r2SCAN+rVV10 on rescaled r2SCAN geometries run on Zr (P6_3/mmc, No. 194), vacancy-trapped nitrogen, N coordinated by 5 Zr (remark: not checked against measurements; a site further from the vacancy may bind it more) finished: interstitial N–vacancy binding energy without zero-point correction (positive = attractive) = -0.55 eV, Eb(N–vacancy) for interstitial N (positive = bound, incl. r²SCAN ZPE) = -0.54 eV
r²SCAN run on Ni3Si (Pm-3m, No. 221), V_Ni–N complex, N coordinated by 5 Ni (remark: not checked against measurements) finished: interstitial N–vacancy binding energy without zero-point correction (positive = attractive) = 0.88 eV, Eb of interstitial N to the vacancy (with ZPE, Eb > 0 for attraction) = 0.89 eV